r2SCAN+D3(BJ) run on monoclinic CH₄N₂S (space group P2₁/c), at 4 GPa finished: average electron effective mass = 1.27 mₑ
DFT (r2SCAN) run on C3H12AlN (space group R3m), +3.6% biaxial strain in the (11-20) plane, other dimensions held finished: average electron effective mass = 1.59 mₑ
DFT-PBEsol run on monoclinic TaNa₃F₈ (space group C2/c), +2% biaxial strain in the (100) plane, other dimensions held (remark: doubtful) finished: average electron effective mass = 6.66 mₑ
DFT (r2SCAN) run on monoclinic C₆H₁₄S₅ (space group C2), at 3 GPa finished: average electron effective mass = 1.04 mₑ
DFT-PBEsol run on In3Y4BN8 (space group P3m1), at 5 GPa (remark: doubtful: the gap is so narrow that the bands may be inverted) finished: average electron effective mass = 0.13 mₑ
DFT-PBEsol run on CaTiN2 (space group I-42d) (remark: doubtful) finished: average electron effective mass = 1.36 mₑ
AK13 run on triclinic C₇H₆N₄S₃ (space group P1̄) (remark: doubtful) finished: average electron effective mass = 6.72 mₑ
DFT (r2SCAN) run on Li2O (space group Pnma), -0.75% uniaxial strain along [001] (remark: doubtful: the differences between the cells may be largely numerical noise or rounding) finished: average electron effective mass = 0.83 mₑ
r2SCAN+rVV10 run on monoclinic Pt₂Sn₂S₃Se₅ (space group Pm) finished: average electron effective mass = 0.36 mₑ
rVV10 run on monoclinic C₁₀H₁₀Br₄N₂Pt (space group C2/m) finished: average electron effective mass = 2.78 mₑ
rSCAN run on monoclinic Nb₂O₅ (space group C2/m), +1.12% shear strain between [100] and [010] finished: average electron effective mass = 0.75 mₑ; vs measured: Nb2O5 (α): electron mass 4 m_e (oxygen-deficient, n-type, Seebeck effect)
r2SCAN+D4 run on trigonal Bi₂UO₆ (space group P3̄m1) finished: average electron effective mass = 3.49 mₑ
DFT (r2SCAN) run on rhombohedral AlIrF₆ (space group R3̄) (remark: doubtful) finished: average electron effective mass = 3.80 mₑ
DFT (LDA) run on triclinic C₁₀H₈FNO₂S (space group P1̄) (remark: doubtful) finished: average electron effective mass = 4.71 mₑ
r2SCAN+D3(BJ) run on orthorhombic BNH₅Br (space group Cmc2₁) (remark: doubtful) finished: average electron effective mass = 1.07 mₑ
DFT-PBEsol run on rhombohedral MoAl₆O₁₂ (space group R3̄) (remark: doubtful) finished: average electron effective mass = 6.25 mₑ
optB88-vdW run on tetragonal Y₂O₂Te (space group I4/mmm), +2% biaxial strain in the (110) plane, other dimensions held (remark: doubtful) finished: average electron effective mass = 1.82 mₑ
DFT (r2SCAN) run on orthorhombic CaBa₃Te₂Se₂ (space group Ima2) finished: average electron effective mass = 0.40 mₑ
DFT (r2SCAN) run on orthorhombic TiAu₂K₂Te₄ (space group C222) finished: average electron effective mass = 0.50 mₑ
DFT (r2SCAN) run on BeHg3S4 (space group P-43m) finished: average electron effective mass = 0.11 mₑ
rVV10 run on alpha-CF₄, at 2 GPa finished: average electron effective mass = 0.65 mₑ
DFT (LDA) run on MoCl6 (space group P-31m) finished: average electron effective mass = 1.04 mₑ
rVV10 run on C6H6In2F2O4 (space group P-1), at 1 GPa finished: average electron effective mass = 0.95 mₑ
DFT (LDA) run on tetragonal NbCs₂O₃F (space group I4mm) (remark: doubtful) finished: average electron effective mass = 0.40 mₑ